DFT-PBEsol predicts that Ca3AgMg2 (P4/mmm) has a resistivity times mean free path, ρλ (in the basal plane) of 11.93 10⁻¹⁶ Ω m², a resistivity times mean free path, ρλ (along c) of 12.07 10⁻¹⁶ Ω m², a Poisson's ratio (Hill average) of 0.298, a longitudinal speed of sound in a polycrystal of 4.223 km/s, a transverse speed of sound in a polycrystal of 2.265 km/s and an elastic Debye temperature of 247.9 K.

DFT-r2SCAN predicts that Sr$_2$MgAg (P4mm, tetragonal) has a resistivity times mean free path, ρλ (in the basal plane) of 23.47 10⁻¹⁶ Ω m² and a resistivity times mean free path, ρλ (along c) of 18.81 10⁻¹⁶ Ω m².

DFT-r2SCAN gives TaZrC (P3m1, trigonal) a resistivity times mean free path, ρλ (in the basal plane) of 8.673 10⁻¹⁶ Ω m² and a resistivity times mean free path, ρλ (along c) of 8.867 10⁻¹⁶ Ω m².

DFT-r2SCAN predicts that Ir2CuAl (P4mm) has a resistivity times mean free path, ρλ (in the basal plane) of 6.527 10⁻¹⁶ Ω m² and a resistivity times mean free path, ρλ (along c) of 43.47 10⁻¹⁶ Ω m².

DFT-PBEsol gives AgGaTe2 (R-3m) a resistivity times mean free path, ρλ (in the basal plane) of 10.82 10⁻¹⁶ Ω m² and a resistivity times mean free path, ρλ (along c) of 12.25 10⁻¹⁶ Ω m².

DFT-r2SCAN predicts that TaZrC$_2$ (R3m, rhombohedral) (lattice parameters set to TaNbC$_2$ values) has a resistivity times mean free path, ρλ (in the basal plane) of 10.24 10⁻¹⁶ Ω m² and a resistivity times mean free path, ρλ (along c) of 18.13 10⁻¹⁶ Ω m².

DFT-r2SCAN gives AgSn (I41/amd) a resistivity times mean free path, ρλ (in the basal plane) of 12.05 10⁻¹⁶ Ω m² and a resistivity times mean free path, ρλ (along c) of 9.583 10⁻¹⁶ Ω m².

DFT-PBEsol gives Sr$_2$PtAuN (P4/mmm, tetragonal) a resistivity times mean free path, ρλ (in the basal plane) of 25.41 10⁻¹⁶ Ω m², a resistivity times mean free path, ρλ (along c) of 9.808 10⁻¹⁶ Ω m², a Poisson's ratio (Hill average) of 0.287, a longitudinal speed of sound in a polycrystal of 3.771 km/s, a transverse speed of sound in a polycrystal of 2.061 km/s and an elastic Debye temperature of 245.6 K.

DFT-r2SCAN predicts that TaNbMo$_2$ (P4/mmm, tetragonal) has a resistivity times mean free path, ρλ (in the basal plane) of 6.796 10⁻¹⁶ Ω m² and a resistivity times mean free path, ρλ (along c) of 7.005 10⁻¹⁶ Ω m².

DFT-PBEsol gives YZn$_2$Al (R$\bar{3}$m, rhombohedral) (lattice parameters set to YPd$_2$Al values) a resistivity times mean free path, ρλ (in the basal plane) of 16.22 10⁻¹⁶ Ω m² and a resistivity times mean free path, ρλ (along c) of 10.55 10⁻¹⁶ Ω m².

DFT-PBEsol gives Sr$_2$PdGa$_3$ (P$\bar{6}$m2, hexagonal) a resistivity times mean free path, ρλ (in the basal plane) of 12.61 10⁻¹⁶ Ω m², a resistivity times mean free path, ρλ (along c) of 16.28 10⁻¹⁶ Ω m², a Poisson's ratio (Hill average) of 0.280, a longitudinal speed of sound in a polycrystal of 3.869 km/s, a transverse speed of sound in a polycrystal of 2.139 km/s and an elastic Debye temperature of 244.8 K.

DFT-r2SCAN predicts that AgSb$_3$ (P4/mmm, tetragonal) (lattice parameters set to AgIn$_3$ values) has a resistivity times mean free path, ρλ (in the basal plane) of 7.040 10⁻¹⁶ Ω m² and a resistivity times mean free path, ρλ (along c) of 10.38 10⁻¹⁶ Ω m².

DFT-r2SCAN gives AuPd$_3$ (I4/mmm, tetragonal) a resistivity times mean free path, ρλ (in the basal plane) of 7.875 10⁻¹⁶ Ω m² and a resistivity times mean free path, ρλ (along c) of 8.200 10⁻¹⁶ Ω m².

DFT-r2SCAN predicts that AuCu$_2$Zn (P4/mmm, tetragonal) has a resistivity times mean free path, ρλ (in the basal plane) of 7.820 10⁻¹⁶ Ω m² and a resistivity times mean free path, ρλ (along c) of 8.200 10⁻¹⁶ Ω m².

DFT-PBEsol gives niobium (ε_[001] = +1.5%, uniaxial) a resistivity times mean free path, ρλ (in the basal plane) of 3.816 10⁻¹⁶ Ω m², a resistivity times mean free path, ρλ (along c) of 3.910 10⁻¹⁶ Ω m², an energy relative to the unstrained cell of 2.215 meV/atom and a uniaxial stress, positive in tension of 2.504 GPa.

DFT (LDA) predicts that molybdenum (ε_[001] = +1.5%, uniaxial) has a resistivity times mean free path, ρλ (in the basal plane) of 5.999 10⁻¹⁶ Ω m² and a resistivity times mean free path, ρλ (along c) of 6.103 10⁻¹⁶ Ω m².

DFT-r2SCAN predicts that AgGaSn$_2$ (P4/mmm, tetragonal) has a resistivity times mean free path, ρλ (in the basal plane) of 7.895 10⁻¹⁶ Ω m² and a resistivity times mean free path, ρλ (along c) of 14.06 10⁻¹⁶ Ω m².

DFT-r2SCAN predicts that BaSrZnAl (R3m) has a resistivity times mean free path, ρλ (in the basal plane) of 17.52 10⁻¹⁶ Ω m² and a resistivity times mean free path, ρλ (along c) of 81.41 10⁻¹⁶ Ω m².

DFT-r2SCAN predicts that Hf$_2$Ga (I4/mmm, tetragonal) (lattice parameters set to Ti$_2$Ga values) has a resistivity times mean free path, ρλ (in the basal plane) of 9.279 10⁻¹⁶ Ω m² and a resistivity times mean free path, ρλ (along c) of 32.85 10⁻¹⁶ Ω m².

DFT-PBEsol gives NbMo$_2$C$_2$ (R$\bar{3}$m, rhombohedral) a resistivity times mean free path, ρλ (in the basal plane) of 7.391 10⁻¹⁶ Ω m², a resistivity times mean free path, ρλ (along c) of 12.05 10⁻¹⁶ Ω m², a Poisson's ratio (Hill average) of 0.304, a longitudinal speed of sound in a polycrystal of 7.371 km/s, a transverse speed of sound in a polycrystal of 3.910 km/s and an elastic Debye temperature of 572.0 K.

DFT-PBEsol gives ZrCoGe2Si2 (R3m) a resistivity times mean free path, ρλ (in the basal plane) of 22.00 10⁻¹⁶ Ω m², a resistivity times mean free path, ρλ (along c) of 15.97 10⁻¹⁶ Ω m², a Poisson's ratio (Hill average) of 0.279, a longitudinal speed of sound in a polycrystal of 6.169 km/s, a transverse speed of sound in a polycrystal of 3.413 km/s and an elastic Debye temperature of 448.8 K.

DFT-PBEsol predicts that YRhCuSi2 (I-4m2) has a resistivity times mean free path, ρλ (in the basal plane) of 13.83 10⁻¹⁶ Ω m², a resistivity times mean free path, ρλ (along c) of 7.530 10⁻¹⁶ Ω m², a Poisson's ratio (Hill average) of 0.307, a longitudinal speed of sound in a polycrystal of 5.935 km/s, a transverse speed of sound in a polycrystal of 3.131 km/s and an elastic Debye temperature of 416.3 K.

DFT-PBEsol gives HfScCu (I4mm, tetragonal) (lattice parameters set to HfTiCu values) a resistivity times mean free path, ρλ (in the basal plane) of 8.538 10⁻¹⁶ Ω m² and a resistivity times mean free path, ρλ (along c) of 20.28 10⁻¹⁶ Ω m².

DFT-r2SCAN gives NiCu$_2$ (I4/mmm, tetragonal) (lattice parameters set to PdCu$_2$ values) a resistivity times mean free path, ρλ (in the basal plane) of 10.18 10⁻¹⁶ Ω m² and a resistivity times mean free path, ρλ (along c) of 9.561 10⁻¹⁶ Ω m².

DFT-r2SCAN gives Sc$_2$AlGa (P4/mmm, tetragonal) a resistivity times mean free path, ρλ (in the basal plane) of 19.00 10⁻¹⁶ Ω m² and a resistivity times mean free path, ρλ (along c) of 18.87 10⁻¹⁶ Ω m².

DFT-PBEsol predicts that SrZr2Pt2 (I4/mmm) has a resistivity times mean free path, ρλ (in the basal plane) of 16.69 10⁻¹⁶ Ω m², a resistivity times mean free path, ρλ (along c) of 24.36 10⁻¹⁶ Ω m², a Poisson's ratio (Hill average) of 0.333, a longitudinal speed of sound in a polycrystal of 4.144 km/s, a transverse speed of sound in a polycrystal of 2.074 km/s and an elastic Debye temperature of 242.8 K.

DFT-r2SCAN gives Ti2AgCu (P4mm) a resistivity times mean free path, ρλ (in the basal plane) of 11.10 10⁻¹⁶ Ω m² and a resistivity times mean free path, ρλ (along c) of 19.73 10⁻¹⁶ Ω m².

DFT-PBEsol predicts that Zr$_2$Ta$_2$Au (I4/mmm, tetragonal) has a resistivity times mean free path, ρλ (in the basal plane) of 9.085 10⁻¹⁶ Ω m², a resistivity times mean free path, ρλ (along c) of 14.59 10⁻¹⁶ Ω m², a Poisson's ratio (Hill average) of 0.357, a longitudinal speed of sound in a polycrystal of 4.118 km/s, a transverse speed of sound in a polycrystal of 1.940 km/s and an elastic Debye temperature of 243.2 K.

DFT-PBEsol predicts that BaAuIn$_3$ (I4mm, tetragonal) has a resistivity times mean free path, ρλ (in the basal plane) of 13.70 10⁻¹⁶ Ω m², a resistivity times mean free path, ρλ (along c) of 20.77 10⁻¹⁶ Ω m², a Poisson's ratio (Hill average) of 0.318, a longitudinal speed of sound in a polycrystal of 3.150 km/s, a transverse speed of sound in a polycrystal of 1.629 km/s and an elastic Debye temperature of 180.9 K.

DFT-r2SCAN gives Ti$_2$SiN (R3m, rhombohedral) a resistivity times mean free path, ρλ (in the basal plane) of 10.07 10⁻¹⁶ Ω m² and a resistivity times mean free path, ρλ (along c) of 79.84 10⁻¹⁶ Ω m².

DFT-PBEsol predicts that NbPtSi (P63mc) has a resistivity times mean free path, ρλ (in the basal plane) of 12.45 10⁻¹⁶ Ω m², a resistivity times mean free path, ρλ (along c) of 17.41 10⁻¹⁶ Ω m², a Poisson's ratio (Hill average) of 0.352, a longitudinal speed of sound in a polycrystal of 5.033 km/s, a transverse speed of sound in a polycrystal of 2.406 km/s and an elastic Debye temperature of 325.2 K.

DFT-PBEsol gives Ba3Mg2Zn (P4/mmm) a resistivity times mean free path, ρλ (in the basal plane) of 16.42 10⁻¹⁶ Ω m², a resistivity times mean free path, ρλ (along c) of 19.67 10⁻¹⁶ Ω m², a Poisson's ratio (Hill average) of 0.232, a longitudinal speed of sound in a polycrystal of 3.020 km/s, a transverse speed of sound in a polycrystal of 1.784 km/s and an elastic Debye temperature of 177.3 K.